Q: What does r2SCAN+rVV10 give for the reaction Si2H6(g) + Cl* → SiH3* + SiH3Cl(g) (exchange with a surface group; the two bonds swap partners) at a surface Si atom on Cl-covered Si(001)-2×1 (2.36 nm² cell) (remark: not checked against measurements; includes a rearrangement after desorption)?
A: The desorption energy of the gaseous product is -0.12 eV.

Q: What does RPBE//r2SCAN+rVV10 give for the etch step (*Si)2GeF2 + HF(g) + H2O(g) → (*Si)GeF3 + *SiH + H2O(g) (HF breaking the Ge-Si back bond, with H2O as the proton's relay; once the site has reacted with 1 HF) on H-terminated Si0.5Ge0.5(100)-(2×1) surface with one H per dimer atom (one Ge at the site coordinated before the step to F at 1.74 and 1.76 Å and Si at 2.39 and 2.39 Å, 1.22 nm² simulation cell) (remark: not checked against measurements; a better way to the gas may need less; one random arrangement of the alloy)?
A: The desorption energy of the gaseous product is 0.02 eV.